Within DFT-PBEsol, the NaLuSe₂(11-20) surface [R-3m] (8.0-Å-thick slab) is found to have an ionization energy of 5.03 eV.